Calculated properties

When NdBiSbO₄Br [I4/mmm, No. 139] is calculated with MACE-MPA-0 (machine-learned potential), the enthalpy of formation is -2.1 eV atom⁻¹. When SrAg₂GeO₄ [I222, No. 23] is calculated with SevenNet-0 (machine-learned potential) (remark: without LO-TO splitting), the highest optical phonon frequency at Γ is 618 cm⁻¹. When Be2Pb2SSe3 [P3m1] is calculated with MACE-MPA-0 (machine-learned potential), the V/N is 25 Å^3/atom. When antiperovskite Sc₃InN is calculated with HSEsol, the DOS within ~0.2 eV of EF is 0.385 states/eV per atom. When Sr₂Ca₄SeTe₅ [C2/m, No. 12] (-2% [010] uniaxial strain) is calculated with HSE06 hybrid DFT, the maximum distance from Te to its first-shell neighbors is 3.308 Å and the mean lateral strain ε_lat is 0.527 %. When V2W2Mo3 [C2/m] is calculated with PET-OMAD-S (machine-learned potential), the V/N is 15 Å^3/atom. When FeGaO₄ [I4₁md, No. 109] (under biaxial strain of +0.8% in the (001) plane) is calculated with PBEsol+DMFT, the theoretical energy band gap is 1.1 eV. We ran r2SCAN+SOC on TiNbInC [P-3m1] and found that its enthalpy of formation is -0.7 eV atom⁻¹.